At the r2SCAN ΔSCF on r2SCAN+rVV10 geometries level, a surface Ti atom (bonded to 3 O, and to 2 F of the adsorbate; 1.0 Å above the adsorbate-free surface's top heavy atom) beside reacted F2 (split into 2 × F (on Ti)) on fully oxygen-covered TiN(111), with the O adatoms extending the N sublattice and a third of them carrying H (coverage = 1.08/nm2) (remark: its lab check passed, but had no case like this; an idealized termination; other products may be lower) shows a ΔBE(Ti 2p3/2) vs. the substrate peak of 1.76 eV, a Ti 2p3/2 XPS shift due to initial-state effects, measured from the substrate's own peak of 1.75 eV and a final-state contribution to the Ti 2p3/2 core-level shift relative to the substrate peak of 0.01 eV. At the one-shot HSE06 on r2SCAN+rVV10 orbitals and geometries level, a free-standing (112) slab of tetragonal (P42/nmc) Hf0.5Zr0.5O2 with 8 cation layers (Miller indices referred to a 3.6 × 3.6 × 5.2 Å cell, alternating Hf and Zr planes, 3 H2O adsorbed per 37 Å² cell on each surface) (remark: not checked against measurements; it may have no barrier to the lower form; only metastable) shows a formation energy relative to monoclinic P21/c bulk and gas-phase H2O at 0 K of 46.8 meV per cation. At the ωB97X-D3(BJ) level, an intermediate of the gas-phase ligand exchange NbF5 + TiCl4 → NbClF4 + TiCl3F (singlet, with both the old and the new bonds) shows an entropy with respect to the infinitely separated reactants (298 K, 1 bar) of -154.9 J/(mol K) and a sum of Hirshfeld atomic charges Σq over the fragment from reactant 1 of -0.03 e. At the RPBE//rev-vdW-DF2 level, the reaction Co(tmeda)Cl2* → Co(CH3N(CH2)CH2CH2N(CH3)CH3)Cl2* + H* on Si-terminated CoSi2(111) (tmeda: tetramethylethylenediamine) (remark: this method puts whole depositions too far uphill) shows a surface reaction energy ΔE, each adsorbate in its own cell of 0.39 eV. At the r2SCAN+rVV10 level, monoclinic (P21/c) Hf0.5Zr0.5O2 with La on 3.12% and Al on 3.12% of cation sites and compensating vacancies on 1.56% of O sites (0 GPa, Hf15Zr15LaAlO63 quasirandom supercell, single configuration) (remark: not checked against measurements) shows a calculated electronic band gap (counting any defect levels) of 3.9 eV. According to r2SCAN+rVV10, the reaction O-[C6H15Si]* + MoCl5 → O-MoCl4* + [C6H15Si]Cl at a full inhibitor layer of butyl(dimethylamino)dimethylsilane (bound by SiMe2(nBu)(NMe2) + H* → SiC6H15* + C2H7N; 2.1 per nm²), less one molecule per cell, on amorphous SiO2 with 4.1 OH per nm² (1.45 nm² cell) (remark: one patch of a glass that a learned potential made; the slab has a lower form) has a q_Bader of the reacting O atom at the transition state of -1.48 e, a q_Bader of the reacting Si atom at the transition state of 2.88 e, a q_Bader of the reacting Mo atom at the transition state of 2.18 e and a q_Bader of the reacting Cl atom at the transition state of -0.56 e. At the r2SCAN-D4/SMD//B3LYP-D4 with no outer waters level, the aqueous conversion of [MoO2(C4H4O6)(OH)(H2O)]⁻ (distorted octahedral, singlet, ligand bound by 1 alcohol O and 1 carboxyl O, protonated at alcohol O and carboxyl O) to [MoO2(C4H4O6)(OH)]⁻ (octahedral, singlet, ligand bound by 1 alcohol O and 2 carboxyl O, protonated at alcohol O and carboxyl O) (balanced by liquid water; ligand, in any protonation state: L-tartrate) (remark: not checked against measurements) shows a ΔG⦵ at 25 °C of -0.3 kJ/mol. According to rev-vdW-DF2, Cr_Mo with adjacent adsorbed H in monolayer 2H-MoS2 without substrate (remark: a lower bound, as the guest's own compounds aren't counted; not checked against measurements) has a Mo-rich neutral formation energy relative to bcc Cr for Cr and gas-phase H2 for H of 1.85 eV and a S-rich neutral formation energy relative to bcc Cr for Cr and gas-phase H2 for H of -0.83 eV. According to r2SCAN on r2SCAN+rVV10 geometries, a surface O atom (bonded to H and Zr, and to C of the adsorbate; 0.7 Å above the adsorbate-free surface's top heavy atom) beside intact adsorbed acetylacetone (enol) on OH-terminated m-ZrO2(-111) (4.5 bridging OH nm⁻²) (coverage = 0.75/nm2) (remark: at best metastable, as a reacted form is lower; a bond of the surface opens) has a ground-state QTAIM charge of O of -1.23 e and a final-state partial charge on O from Bader analysis, including the charge of the core hole of -0.97 e. According to ωB97M-V//ωB97X-D3(BJ), gaseous ZnEt(iBu) (name: ethyl(isobutyl)zinc) (remark: not checked against measurements) has an adiabatic ionization energy of 8.08 eV. According to PBEsol (partly with r2SCAN force constants) + T-matrix and Boltzmann transport, silicon-site zinc in β-silicon carbide (charge state 0, 2 unpaired spins, defect concentration 1e20 cm⁻³) (remark: the same calculation in r2SCAN missed its lab check; leaves out scattering by the defect's spin or reorientation; rough, as its spin state depends on the k-points) has an average phonon-defect relaxation rate 1/τ at 2 THz, mass mismatch only of 0.15 ns⁻¹, an average phonon-defect relaxation rate 1/τ at 3 THz, mass mismatch only of 0.97 ns⁻¹, an average phonon-defect relaxation rate 1/τ at 4 THz, mass mismatch only of 4.5 ns⁻¹, an average phonon-defect relaxation rate 1/τ at 6 THz, mass mismatch only of 77 ns⁻¹, an average phonon-defect relaxation rate 1/τ at 8 THz, mass mismatch only of 95 ns⁻¹ and an average phonon-defect relaxation rate 1/τ at 12 THz, mass mismatch only of 45 ns⁻¹. At the r2SCAN+rVV10 level, a zero-bias MIM junction of FE Hf0.5Zr0.5O2(001) (Pca2_1) with Mo(110) on both sides (8 cation planes thick, ordered alloy, bcc Mo strained to fit the film, abrupt single-domain model, polarization counted from cubic fluorite, with 1/2 N added for each outermost cation at its top interface, polarized toward the top interface, at the interface that the polarization points toward) (remark: not checked against measurements) shows a maximum O–cation rumpling at the film's termination (positive for O outward) of 1.25 Å. According to PW6B95-D3(BJ)//ωB97X-D3(BJ), the gas-phase reaction SiCl(CH3)3 + SiH3OH → Si(CH3)3(OSiH3) + HCl (second reactant: a molecular model of a lone silanol, in its smallest model; surface modeled: silica) (remark: not checked against measurements) has a ΔH‡(298 K) relative to separated reactants on the singlet surface of 101.1 kJ/mol. According to LC-ωPBE-D3(BJ)/SMD//B3LYP-D4, Ti–N bond breaking by H2PO4⁻(aq) in the Ti(OH)3-NHTi(OH)3 cluster model of an oxidized Ti nitride surface (explicit solvation by 3 further H2O, 1 mol dm⁻³ etchant, mechanism in which the metal first coordinates the new ligand) (remark: this method missed its lab check; the metal has fewer neighbors than in many solids, so may react far more easily than its film; the metal may hold too few waters; ωB97M-V's barriers on metals are below measured ones; forms with a further bridge, which can be much lower, were left out) has a maximum Gibbs energy rise from the reactants or any minimum to a later transition state at 25 °C of 40.1 kJ/mol and a base-10 logarithm of the per-bond Eyring rate in s⁻¹ at 25 °C and an etchant concentration of 1 mol L⁻¹ of 5.8. At the PBEsol (partly with r2SCAN force constants) + T-matrix and Boltzmann transport level, gallium-site nickel in zinc-blende gallium arsenide (defect conc. 1E20/cm3, q = -1, 2 unpaired e⁻, excl. free-carrier scattering) (remark: the same calculation in r2SCAN missed its lab check on dopants that give free carriers; leaves out scattering by the defect's spin or reorientation; from a small supercell, whose images affect the defect strongly; sensitive to a small gap between the defect's levels) shows a κ_L (300 K, defect mass perturbation only) of 35.6 W/m-K. At the r2SCAN+rVV10 level, (La, Al)-codoped HfO2 in the antipolar Pbca structure (6.25% and 6.25% cation substitution, respectively, with compensating vacancies at 3.12% of O sites) (0 GPa, Hf28La2Al2O62 quasirandom supercell, single configuration) (remark: not checked against measurements; the polar phase is strongly distorted) shows an energy relative to the polar orthorhombic Pca2_1 phase of -9.6 meV per formula unit. According to CCSD(T)//ωB97X-D3(BJ), the gas-phase dissociative ionization e⁻ + TiMe4 → TiMe3⁺ + CH3 + 2 e⁻ (remark: not checked against measurements) has a 0 K thermochemical threshold energy of 9.69 eV. According to r2SCAN, a Ga atom (bonded to 5 O; 3.20 Å from the defect) at interstitial H (charge -1; as a hydroxyl; nearest metals Ga at 2.3 Å, Ga at 2.4 Å, In at 2.6 Å, Ga at 2.8 Å and Ga at 3.0 Å) in amorphous indium gallium oxide with an atomic In:Ga ratio of 1:5 (remark: not checked against measurements; a learned potential made the glass; metals trap two of the electrons, and in HSE06 such forms are almost never as stable as charge +1; without the cell's charged background, about 0.2 eV higher per unit of positive charge; with the core hole its sign may differ) has an initial-state Ga 1s core-level binding energy shift relative to the Ga average in the defect-free film of -0.43 eV and a Ga 1s binding energy shift in the initial-state approximation, relative to the same atom without the defect of 0.07 eV. At the r2SCAN level, oxygen vacancy near the a-Al2O3/a-InGaZn4O7 interface (within non-crystalline Al2O3, 0.1 Å from interface no. 1) (remark: one site in one model; one charge is only metastable; a nearby site is lower; a lower state of another sort isn't counted; a lower structure may be missing; the same calculation in HSE06 missed its lab check) shows a (+2/+1) charge transition level above the a-InGaZn4O7 VBM of 2.27 eV and a (+2/0) charge transition level above the a-InGaZn4O7 VBM of 1.81 eV. According to rev-vdW-DF2, loss of the CH3CH(CH2)NC(CH3)NCH(CH3)CH3 ligand from Co(CH3CH(CH2)NC(CH3)NCH(CH3)CH3)* to the Co(0001) surface, leaving Co* (remark: this method missed its lab check) has an intrinsic activation energy of the surface step, from the adsorbed reactant of 0.95 eV. At the optB86b-vdW on r2SCAN geometries level, Li migration by the vacancy mechanism in NiSi (Pnma) (on Si's site, paired with a vacancy of Si, axes b < a < c, rich limits set by the pure elements or spontaneous vacancies, ignoring other compounds) (remark: the same calculation in r2SCAN missed its lab check; diffusion in real samples may be far faster) shows a diffusion activation energy at the equilibrium vacancy concentration under Ni-rich conditions of 2.02 eV and a diffusion activation energy at the equilibrium vacancy concentration under Si-rich conditions of 3.00 eV. According to RPBE//rev-vdW-DF2, SiH2N(CH3)2* → N(CH3)2* + SiH2* on Mo(110) has an intrinsic activation energy of the surface step, from the adsorbed reactant of 0.39 eV. According to rev-vdW-DF2, CH3C(CH)(CH2)NH2 adsorbed on Mo/N-terminated β-Mo2N(001) has a d_min(C–Mo), adsorbate C to surface Mo of 2.16 Å, a d_min(N–Mo), adsorbate N to surface Mo of 2.20 Å, a longest carbon-carbon bond length in the adsorbate of 1.54 Å and a length of the C–N bond in the adsorbed state of 1.52 Å. At the r2SCAN level, an In atom (bonded to 6 O at 2.11 to 2.34 Å) in amorphous multicomponent oxide with In, Ga and Zn cations in a mole ratio of 2:1:2 (defect-free, melt-quenched sample 4) (remark: such values missed their lab check, which had only other elements; a learned potential made the glass) shows a ¹¹⁵In C_Q of 189 MHz and a η_Q of 0.23.